Computed values

fluorinated wurtzite ZnO(10-10) with 11.9 F/nm², reaction Zn* + 2 F* + 2 Hacnac(g) → Zn vacancy + Zn(acnac)2(g) + 2 HF(g) (acnac = 4-iminopent-2-en-2-olate) at a top Zn atom (originally bonded to 4 F and 1 O), 1.34 nm^2 surface supercell / r²SCAN+rVV10 (remark: this method missed its lab check on which materials etch; the surface is metastable, as it has a lower form) / ΔE_rxn per atom removed (overall reaction) 1.79 eV
Mo(110), with half a layer of O in threefold hollows (2×1), N atom (in C9H24N3Zr; bonded to 2 C and Zr, and to 2 Mo of the surface) of reacted Zr(NEtMe)4 (split into C9H24N3Zr (on Mo and O) and C3H8N (on Mo)), coverage 0.55 per nm² / r²SCAN+rVV10 (remark: other products may be lower) / interatomic distance between bonded N and C atoms 1.48 Å / interatomic distance between bonded N and Zr atoms 2.38 Å / smallest r(N–Mo) to a substrate atom 2.42 Å / distance from N to the farthest surface Mo atom bonded to it 2.47 Å / perpendicular height above the outermost heavy atom of the adsorbate-free substrate 1.0 Å
PF3-precovered (3.7 nm⁻²), Si-terminated Mo3Si(110) with adsorbed SiH3SiHSiH3, cell cross-section 1.35 nm^2 / rev-vdW-DF2 (remark: this method missed its lab check on clean surfaces; the layer rearranges into a higher form than its reference, and a lower one may exist) / reaction energy of formation from gaseous SiH4 and gaseous H2 -1.19 eV
S vacancy near the interface of an amorphous SiO2 layer on a MoS2 monolayer, 1.5 Å deep in single-layer MoS2 (interface 1), Mo-coordinated site, CN = 3 / TASK (remark: one site in one model; a broken-symmetry spin state; the same calculation in HSE06 missed its lab check) / effective electron correlation energy, U_eff, of the defect in charge state 0 1.59 eV
amorphous indium gallium zinc oxide with an atomic ratio of In:Ga:Zn = 1:1:2, Ga atom (bonded to 4 O; 2.76 Å from the defect) at an O vacancy (charge +2; the missing O was bonded to 2 In, 1 Ga and 1 Zn; nearest metals In at 2.3 Å, Zn at 2.5 Å, Ga at 2.8 Å, In at 2.8 Å and Ga at 3.0 Å) / r²SCAN (remark: such values missed their lab check; a learned potential made the glass) / ⁷¹Ga quadrupolar coupling constant C_Q 17.7 MHz / η (EFG) 0.87
Cl-substituted a-InGaZnO4 (initially bare, 6.0 O nm⁻² replaced, 2 Cl for each), 1.16 nm^2 surface supercell / r²SCAN+rVV10 (remark: a rebuilt layer, which a real surface needn't reach; one patch of a glass that a learned potential made) / broken backbonds per supercell 5
slab model of the orthorhombic Pca21 Hf0.5Zr0.5O2 (011) surface (free-standing, 8 cation layers), 1 H2O adsorbed for every 37 Å² of each face, alternately stacked Hf and Zr planes, polar direction parallel to c / one-shot HSE06 on r²SCAN+rVV10 orbitals and geometries (remark: the same calculation in r2SCAN+rVV10 missed its lab check; includes the effect of the field from its faces' net charge; the bare film is only metastable; it may have no barrier to the lower form; only metastable) / total-energy change on adsorption per H2O added to the pristine slab (negative if stabilizing) -1.802 eV
aqueous reaction Si(OH)3-OH + H3O⁺ (acid hydrolysis of the Si-O bond), 4 additional explicit H₂O, etchant at 1 mol L⁻¹, associative reaction path / LC-ωPBE-D3(BJ)/SMD//B3LYP-D4 (remark: this method missed its lab check; probably too high, as the hydronium must stay beside the bond) / G(reactant complex) − G(separated reactants) at 25 °C 31.4 kJ mol⁻¹ / ΔGIM relative to the sum of the isolated reactants (adduct intermediate, T = 25 °C) 64.0 kJ mol⁻¹ / ΔG_TS2 (Si-O breaking + 2 H transfers, T = 25 °C, relative to the free reactants) 70.2 kJ mol⁻¹ / ΔGPC relative to isolated reactants (T = 25 °C) 20.7 kJ mol⁻¹
wurtzite GaN (space group P63mc), Fe on Ga's site next to a vacancy of N, net spin 4 μB at charge 0 and 3 μB at charge -1 / HISS + one-dimensional multiphonon theory with HSE06 coupling (remark: other routes probably dominate; such values missed their lab check badly, and real capture can be far faster) / direct non-radiative multiphonon capture cross-section for electrons at 300 K, defect initially in charge state 0 7.9e-19 cm²
amorphous indium gallium zinc oxide with an atomic ratio of In:Ga:Zn = 3:1:1, In atom (neighbours O at 2.10, 2.21, 2.23, 2.35 and 2.40 Å; H at 1.81 Å; nearest metal Zn at 2.95 Å; 1.81 Å from the defect) at an O vacancy with one H 2.2 Å away (charge -1; as H on metal; the missing O was bonded to 2 In and 1 Zn; the metals nearest to the vacant site are In at 1.6 Å, Zn at 1.7 Å, In at 2.4 Å, Ga at 3.3 Å and In at 3.5 Å) / HSE06 on r²SCAN geometries (remark: such values missed their lab check, which had only other elements; a learned potential made the glass; it may ionize in a larger cell; metals trap two of the electrons, and in HSE06 such forms are almost never as stable as charge +1) / QCC C_Q for In-115 -366 MHz / η (EFG) 0.43
macedonite (lead titanate), Pt-for-Pb substitution / HSE06 (remark: spin-orbit coupling matters here, and is left out; less sure for a partly filled d or f shell; a charge may not be stable; the host's gap is unsure) / (4+/+) level relative to the valence band maximum 0.02 eV / (4+/+) level's depth below the conduction band minimum 3.10 eV
diamond (carbon), defect pair of a substitutional Sn impurity and a C vacancy, charge 0, spin 1, about D3d symmetry, nucleus: Sn with 6 C at 2.09 Å, part of the defect, 2.09 Å from the atom with the most spin / HSE06 (remark: the isotropic part lacks core polarization) / smallest-magnitude principal value of the ¹¹⁹Sn hyperfine tensor 1070 MHz / principal ¹¹⁹Sn hyperfine coupling constant of intermediate magnitude 1123 MHz / largest-magnitude ¹¹⁹Sn A-tensor principal component 1123 MHz
gas-phase dissociative ionization e⁻ + SiCl(NMe2)2 → Si(NMe2)2⁺ + Cl + 2 e⁻ / CCSD(T)//ωB97X-D3(BJ) (remark: not checked against measurements) / thermochemical threshold at 0 K 10.36 eV
Si-N cleavage by F⁻(aq) + NH4⁺(aq) in Si(NHSiH3)F2-NHSiH3 (SiN cluster model), associative route in 1 M pre-associated etchant with 3 extra explicit solvent waters / ωB97M-V/C-PCM//B3LYP-D4 (remark: this method missed its lab check) / Gibbs free energy change for forming the third intermediate (adduct) from the isolated reactants at 25 °C 22.5 kJ mol⁻¹ / ΔG_TS4 relative to the sum of the isolated reactants (Si-N scission, T = 25 °C) 33.5 kJ mol⁻¹ / ΔGPC relative to isolated reactants (T = 25 °C) -39.6 kJ mol⁻¹
polar orthorhombic (Pca21) ZrO2 with Ti on 12.5% of the cation sites, clamped to the polar phase's (001) plane at 0% biaxial strain, in its own lowest orientation, one quasi-random Zr28Ti4O64 cell / LDA (remark: not checked against measurements) / min(apc, bpc, cpc) 4.971 Å / pseudocubic lattice parameter bpc, with apc ≤ bpc ≤ cpc 4.999 Å / pseudocubic long-axis length 5.186 Å
perovskite BaZrO3 with 1 Al for Zr and 1 interstitial H in 8 formula units, lowest arrangement found, stress-free, space group Pm, pseudocubic axes a ≤ b ≤ c, single domain at 0 K and fixed strain / r²SCAN+rVV10 with PBEsol's Born charges and ε∞ (remark: this method missed its lab check; functionals disagree on whether it's polar; its symmetry isn't settled) / directionally averaged static relative permittivity εr 42.3 / static dielectric constant along a 40.2 / εb(0) 43.7 / εc(0) 43.0